Computed values

Within DFT-r2SCAN, Cu2Ni2VW3O16 in P1, No. 1 is found to have a V/N of 10.3 Å3/atom.